DFT results

Task: estimate the scalar-relativistic LDA result for a two-atom system of uncharged Cu and Lu in free space (zero of energy at infinitely separated atoms, lowest electronic state obtained) (remark: not checked against measurements).
Answer: pair potential V(r) at r = 0.8 Å 394.2 eV, pair potential V(r) at r = 0.9 Å 228.8 eV, pair potential V(r) at r = 1 Å 137.0 eV, pair potential V(r) at r = 1.1 Å 83.13 eV, pair potential V(r) at r = 1.2 Å 50.45 eV and pair potential V(r) at r = 1.3 Å 30.46 eV